DFT results

Task: estimate the r2SCAN+rVV10 result for one HCl molecule in Si32P4O74 model of phosphosilicate glass with one phosphorus atom per eight silicon atoms (most stable site in a single supercell, center 3.22 Å from the nearest unperturbed host atom, shortest guest–host distance d(H–O) = 1.96 Å, static) (remark: the glass is a bond-switching model; for the intact gas, which may also react with the glass).
Answer: harmonic wavenumber of the guest with the glass held still (highest mode) 2740 cm-1, harmonic wavenumber of the guest with the glass held still (2nd highest mode) 440 cm-1, harmonic wavenumber of the guest with the glass held still (3rd highest mode) 350 cm-1, harmonic wavenumber of the guest with the glass held still (4th highest mode) 110 cm-1, harmonic wavenumber of the guest with the glass held still (5th highest mode) 80 cm-1 and harmonic wavenumber of the guest with the glass held still (6th highest mode) 30 cm-1

Task: estimate the r2SCAN+rVV10 result for one He atom in glassy Al2SiO5 (at the transition state in one cell's bottleneck window, ringed by 3 aluminum, 2 silicon and 5 oxygen atoms, centered 1.78 Å from the nearest atom of the unperturbed matrix, closest approach 2.06 Å between helium and oxygen) (remark: a learned potential made the glass).
Answer: harmonic wavenumber of the guest with the glass held still (highest mode) 760 cm-1 and harmonic wavenumber of the guest with the glass held still (2nd highest mode) 460 cm-1

Task: estimate the r2SCAN+rVV10 result for one N2 molecule in OH-containing amorphous SiO2 (OH/Si molar ratio 1/6, cell composition Si36O75H6) (transition structure at the bottleneck site of one cell, centred 2.06 Å from the nearest atom of the original gas-free glass, encircled by 7 Si and 7 O ring atoms, nearest contact nitrogen to hydrogen at 2.26 Å) (remark: the glass is a bond-switching model).
Answer: harmonic wavenumber of the guest with the glass held still (highest mode) 2470 cm-1, harmonic wavenumber of the guest with the glass held still (2nd highest mode) 330 cm-1, harmonic wavenumber of the guest with the glass held still (3rd highest mode) 300 cm-1, harmonic wavenumber of the guest with the glass held still (4th highest mode) 220 cm-1 and harmonic wavenumber of the guest with the glass held still (5th highest mode) 200 cm-1

Q: What does r2SCAN+rVV10 give for one HCl molecule in organosilicate glass (SiCOH) with CH2 as a quarter of its bridges (modelled as Si32C16O48H32) (at one cell's bottleneck, centred 2.03 Å from the nearest atom of the undisturbed glass, closest contact H to O 1.89 Å, at the transition state) (remark: the glass is a bond-switching model; what the saddle joins is unconfirmed; the barrier is only a lower bound for its path)?
A: The harmonic wavenumber of the guest with the glass held still (highest mode) is 2740 cm-1, the harmonic wavenumber of the guest with the glass held still (2nd highest mode) is 520 cm-1, the harmonic wavenumber of the guest with the glass held still (3rd highest mode) is 280 cm-1, the harmonic wavenumber of the guest with the glass held still (4th highest mode) is 200 cm-1 and the harmonic wavenumber of the guest with the glass held still (5th highest mode) is 110 cm-1.

Task: estimate the r2SCAN+rVV10 result for one triplet O2 molecule in OSG network (SiCOH) of composition Si30C10O55H30 with a third as many CH3 groups as silicon atoms (at the top of the barrier in one periodic cell's bottleneck, closest contact 2.37 Å between O of the gas and H of the glass, opening centred 1.77 Å from the nearest atom of the undisturbed structure) (remark: the glass is a bond-switching model; the search can miss sites where the gas takes an electron or reacts).
Answer: harmonic wavenumber of the guest with the glass held still (highest mode) 1640 cm-1, harmonic wavenumber of the guest with the glass held still (2nd highest mode) 200 cm-1, harmonic wavenumber of the guest with the glass held still (3rd highest mode) 160 cm-1, harmonic wavenumber of the guest with the glass held still (4th highest mode) 140 cm-1 and harmonic wavenumber of the guest with the glass held still (5th highest mode) 80 cm-1

Task: estimate the r2SCAN+rVV10 result for one He atom in organosilicate glass (SiCOH) with one methyl group to each Si (modelled as Si22C22O33H66) (at one cell's bottleneck, centred 1.49 Å from the nearest atom of the undisturbed glass, closest contact He to H 2.26 Å, at the transition state) (remark: the glass is a bond-switching model).
Answer: harmonic wavenumber of the guest with the glass held still (highest mode) 280 cm-1 and harmonic wavenumber of the guest with the glass held still (2nd highest mode) 260 cm-1

Q: What does r2SCAN+rVV10 give for one H2 molecule in glassy ZrO2 (most stable site in a single supercell, center 2.15 Å from the nearest unperturbed host atom, shortest guest–host distance d(H–O) = 1.98 Å, static) (remark: a learned potential made the glass; for the intact gas, which may also react with the glass)?
A: The harmonic wavenumber of the guest with the glass held still (highest mode) is 4230 cm-1, the harmonic wavenumber of the guest with the glass held still (2nd highest mode) is 780 cm-1, the harmonic wavenumber of the guest with the glass held still (3rd highest mode) is 760 cm-1, the harmonic wavenumber of the guest with the glass held still (4th highest mode) is 480 cm-1, the harmonic wavenumber of the guest with the glass held still (5th highest mode) is 440 cm-1 and the harmonic wavenumber of the guest with the glass held still (6th highest mode) is 350 cm-1.

Q: What does r2SCAN+rVV10 give for one CH4 molecule in amorphous SiO2 of ordinary density, built by bond switching (at one cell's bottleneck, in a ring of 8 Si and 8 O atoms, centred 2.13 Å from the nearest atom of the undisturbed glass, closest contact H to O 2.18 Å, at the transition state) (remark: the glass is a bond-switching model)?
A: The harmonic wavenumber of the guest with the glass held still (highest mode) is 3230 cm-1, the harmonic wavenumber of the guest with the glass held still (2nd highest mode) is 3210 cm-1, the harmonic wavenumber of the guest with the glass held still (3rd highest mode) is 3170 cm-1, the harmonic wavenumber of the guest with the glass held still (4th highest mode) is 3070 cm-1, the harmonic wavenumber of the guest with the glass held still (5th highest mode) is 1580 cm-1 and the harmonic wavenumber of the guest with the glass held still (6th highest mode) is 1560 cm-1.

Q: What does r2SCAN+rVV10 give for one HCl molecule in glassy Si4O5N2 (at the transition state in one cell's bottleneck window, ringed by 7 silicon, 1 nitrogen and 6 oxygen atoms, centered 2.02 Å from the nearest atom of the unperturbed matrix, closest approach 2.05 Å between hydrogen and oxygen) (remark: a learned potential made the glass; for the intact gas, which may also react with the glass)?
A: The harmonic wavenumber of the guest with the glass held still (highest mode) is 2860 cm-1, the harmonic wavenumber of the guest with the glass held still (2nd highest mode) is 690 cm-1, the harmonic wavenumber of the guest with the glass held still (3rd highest mode) is 470 cm-1, the harmonic wavenumber of the guest with the glass held still (4th highest mode) is 310 cm-1 and the harmonic wavenumber of the guest with the glass held still (5th highest mode) is 230 cm-1.

Q: What does r2SCAN+rVV10 give for one CH4 molecule in organosilicate glass (SiCOH) with two methyl groups to three Si (modelled as Si27C18O45H54) (at one cell's lowest site, centred 1.04 Å from the nearest atom of the undisturbed glass, closest contact H to H 2.46 Å, at rest) (remark: the glass is a bond-switching model)?
A: The harmonic wavenumber of the guest with the glass held still (7th highest mode) is 1320 cm-1, the harmonic wavenumber of the guest with the glass held still (8th highest mode) is 1320 cm-1, the harmonic wavenumber of the guest with the glass held still (9th highest mode) is 1310 cm-1, the harmonic wavenumber of the guest with the glass held still (10th highest mode) is 240 cm-1, the harmonic wavenumber of the guest with the glass held still (11th highest mode) is 170 cm-1 and the harmonic wavenumber of the guest with the glass held still (12th highest mode) is 150 cm-1.

Q: What does r2SCAN+rVV10 give for one HCl molecule in non-crystalline sp² BN (most stable site in a single supercell, center 2.8 Å from the nearest unperturbed host atom, shortest guest–host distance d(H–N) = 2.34 Å, static) (remark: the glass is a bond-switching model; for the intact gas, which may also react with the glass)?
A: The harmonic wavenumber of the guest with the glass held still (highest mode) is 2700 cm-1, the harmonic wavenumber of the guest with the glass held still (2nd highest mode) is 480 cm-1, the harmonic wavenumber of the guest with the glass held still (3rd highest mode) is 390 cm-1, the harmonic wavenumber of the guest with the glass held still (4th highest mode) is 180 cm-1, the harmonic wavenumber of the guest with the glass held still (5th highest mode) is 130 cm-1 and the harmonic wavenumber of the guest with the glass held still (6th highest mode) is 100 cm-1.

Task: estimate the r2SCAN+rVV10 result for one triplet O2 molecule in hydrogenated amorphous silicon carbonitride (SiCN:H) with 39% H (modelled as Si36N22C28H54) (at one cell's lowest site, centred 2.79 Å from the nearest atom of the undisturbed glass, closest contact O to H 2.67 Å, at rest) (remark: the glass is a bond-switching model; the search can miss sites where the gas takes an electron or reacts).
Answer: harmonic wavenumber of the guest with the glass held still (highest mode) 1620 cm-1, harmonic wavenumber of the guest with the glass held still (2nd highest mode) 60 cm-1, harmonic wavenumber of the guest with the glass held still (3rd highest mode) 60 cm-1 and harmonic wavenumber of the guest with the glass held still (4th highest mode) 40 cm-1

Task: estimate the r2SCAN+rVV10 result for one NH3 molecule in hydrogenated amorphous silicon nitride (SiN:H) with 20% H (modelled as Si44N62H26) (at one cell's bottleneck, in a ring of 9 Si and 9 N atoms, centred 1.7 Å from the nearest atom of the undisturbed glass, closest contact N to H 1.66 Å, at the transition state) (remark: the glass is a bond-switching model; for the intact gas, which may also react with the glass).
Answer: harmonic wavenumber of the guest with the glass held still (7th highest mode) 630 cm-1, harmonic wavenumber of the guest with the glass held still (8th highest mode) 420 cm-1, harmonic wavenumber of the guest with the glass held still (9th highest mode) 400 cm-1, harmonic wavenumber of the guest with the glass held still (10th highest mode) 360 cm-1 and harmonic wavenumber of the guest with the glass held still (11th highest mode) 280 cm-1

Q: What does r2SCAN+rVV10 give for one He atom in glassy Ga2O3 (at the TS, bottleneck of one cell, ring = 4 Ga + 4 O, d(bottleneck center–nearest atom) = 1.59 Å in the unperturbed host, guest–host d_min = 2.06 Å for He···O) (remark: a learned potential made the glass)?
A: The harmonic wavenumber of the guest with the glass held still (highest mode) is 810 cm-1 and the harmonic wavenumber of the guest with the glass held still (2nd highest mode) is 410 cm-1.

Task: estimate the r2SCAN+rVV10 result for one CH4 molecule in amorphous SiBCN network in which 8% of the atoms are hydrogen (simulation cell Si28B24N54C8H10) (TS structure at one cell's bottleneck, ring: 8 Si, 3 B, 11 N, center to nearest atom of undisturbed glass: 1.61 Å, shortest contact: H–H 1.89 Å) (remark: the glass is a bond-switching model; for the intact gas, which may also react with the glass).
Answer: harmonic wavenumber of the guest with the glass held still (13th highest mode) 360 cm-1 and harmonic wavenumber of the guest with the glass held still (14th highest mode) 260 cm-1

Q: What does r2SCAN+rVV10 give for one triplet O2 molecule in amorphous silicon oxycarbide with 9% C and no H (modelled as Si42C10O64) (at one cell's bottleneck, in a ring of 7 Si and 7 O atoms, centred 2.36 Å from the nearest atom of the undisturbed glass, closest contact O to O 2.48 Å, at the transition state) (remark: the glass is a bond-switching model; the search can miss sites where the gas takes an electron or reacts)?
A: The harmonic wavenumber of the guest with the glass held still (highest mode) is 1620 cm-1, the harmonic wavenumber of the guest with the glass held still (2nd highest mode) is 280 cm-1, the harmonic wavenumber of the guest with the glass held still (3rd highest mode) is 230 cm-1, the harmonic wavenumber of the guest with the glass held still (4th highest mode) is 180 cm-1 and the harmonic wavenumber of the guest with the glass held still (5th highest mode) is 160 cm-1.